Calculated properties

r2SCAN gives interstitial H next to interstitial N in monoclinic HfO2 (space group P21/c) (net spin 0 μB at charge +2 and 1 μB at charge +1, in a metastable form at charge +1) (remark: a lower electronic state was found; one charge is never the lowest (negative U); such values missed their lab check) an energy released on relaxing charge state +2 from the equilibrium geometry of charge state +1 to its own of 2.00 eV. HSE06 gives Re on Si's site in alpha-quartz SiO2 (space group P3221) (net spin 1 μB at charge 0 and 2 μB at charge -1, in a metastable form at charge -1) (remark: such values missed their lab check) an energy released on relaxing charge state 0 from the equilibrium geometry of charge state -1 to its own of 1.39 eV, a Huang–Rhys factor S for relaxation in charge state 0 from the geometry of charge state -1 of 39, an effective vibrational energy ħΩ of the charge 0 state along the 0/-1 configuration coordinate of 29 meV, an energy released on relaxing charge state -1 from the equilibrium geometry of charge state 0 to its own of 1.46 eV, a Huang–Rhys factor S for relaxation in charge state -1 from the geometry of charge state 0 of 37 and an effective vibrational energy ħΩ of the charge -1 state along the 0/-1 configuration coordinate of 33 meV.